Relaxed structures from a DFT study of these cases:
- cleavage on the (100) plane of KTaO3 (Pm-3m); cubic perovskite structure
- the (100) surface of KTaO3 (Pm-3m); cubic perovskite structure

They can include metastable forms, forms that only their symmetry keeps from distorting, and reference structures, such as a clean host or a free molecule. Many lattices were held, and may come from another functional. Learned potentials proposed many of the starting structures, and made any amorphous part.

The crystal (KTaO3), relaxed in r2SCAN with the lattice free:
{"group": "Pm-3m", "cell": {"a": 3.99}, "sites": [["K", "1a", 0, 0, 0], ["O", "3c", 0, 0.5, 0.5], ["Ta", "1b", 0.5, 0.5, 0.5]]}

A slab (4 K, 12 O and 4 Ta atoms), relaxed in r2SCAN with the first 5 atoms held:
20
Lattice="3.9904 0 0 0 3.9904 0 0 0 26.5" pbc="T T F"
K 0 0 12.236
O 1.995 1.995 12.236
O 1.995 0 14.231
O 0 1.995 14.231
Ta 1.995 1.995 14.231
O 1.994 0.009 6.045
O 3.989 2.005 6.044
Ta 2.006 2.002 6.299
O 2 2.001 8.115
K 0.005 0.005 8.235
O 1.998 0.002 10.175
O 0.003 1.998 10.175
Ta 1.996 1.997 10.374
O 1.994 1.994 16.104
K 3.989 3.989 16.28
O 3.988 1.991 18.19
O 1.993 3.987 18.191
Ta 1.992 1.993 18.367
O 1.992 1.991 20.197
K 3.987 3.987 20.366

A slab (8 K, 24 O and 8 Ta atoms), relaxed in r2SCAN with the first 10 atoms held:
40
Lattice="3.9904 -3.9904 0 3.9904 3.9904 0 0 0 26.5" pbc="T T F"
O 1.996 -1.995 12.236
K 0 0 12.236
K 3.991 0 12.236
O 1.996 1.995 12.236
Ta 1.996 -1.995 14.231
O 3.991 -1.995 14.231
O 1.996 0 14.231
O 5.986 0 14.231
Ta 1.996 1.995 14.231
O 3.991 1.995 14.231
O 3.983 -2.004 6.041
O 1.987 -0.008 6.041
O 5.978 -0.008 6.041
O 3.983 1.987 6.041
Ta 1.993 1.992 6.296
Ta 5.983 1.992 6.296
O 1.992 1.991 8.112
O 5.982 1.991 8.112
K 3.988 -0.003 8.234
K 3.988 3.988 8.234
O 3.989 -1.997 10.174
O 1.994 -0.002 10.174
O 5.984 -0.002 10.174
O 3.989 1.993 10.174
Ta 1.995 1.994 10.373
Ta 5.985 1.994 10.373
O 1.997 -1.994 16.104
O 1.997 1.996 16.104
K 0.002 0.002 16.281
K 3.993 0.002 16.281
O 3.995 -1.991 18.193
O 2 0.004 18.193
O 5.99 0.004 18.193
O 3.995 1.999 18.193
Ta 1.999 -1.992 18.37
Ta 1.999 1.998 18.37
O 2 -1.991 20.2
O 2 1.999 20.2
K 0.004 0.003 20.371
K 3.994 0.003 20.371

A slab (8 K, 24 O and 8 Ta atoms), relaxed in r2SCAN with the first 16 atoms held:
40
Lattice="3.9904 -3.9904 0 3.9904 3.9904 0 0 0 28.5" pbc="T T F"
Ta 1.996 -1.995 12.236
O 3.991 -1.995 12.236
O 1.996 0 12.236
O 5.986 0 12.236
Ta 1.996 1.995 12.236
O 3.991 1.995 12.236
O 1.996 -1.995 14.231
K 0 0 14.231
K 3.991 0 14.231
O 1.996 1.995 14.231
Ta 1.996 -1.995 16.226
O 3.991 -1.995 16.226
O 1.996 0 16.226
O 5.986 0 16.226
Ta 1.996 1.995 16.226
O 3.991 1.995 16.226
K 0.019 -0.013 6.07
O 2.012 1.98 6.18
Ta 2.008 1.989 7.965
O 3.949 -2.029 8.089
O 1.985 -0.063 8.092
O 6.021 0.043 8.089
O 4.056 2.008 8.091
Ta 2.007 -2.002 8.378
O 2.003 -2 10.222
K 0.006 -0.004 10.207
K 3.996 -0.003 10.183
O 2 1.992 10.265
O 1.994 -1.994 18.197
O 5.984 -1.994 18.242
K 3.988 0.002 18.257
K 7.978 0.002 18.28
Ta 5.98 -1.992 20.086
O 4.042 -1.972 20.372
O 5.962 -0.053 20.373
O 2.017 0.053 20.373
O 3.935 1.971 20.373
Ta 5.978 2 20.497
O 5.982 1.997 22.282
K 3.985 0.002 22.391
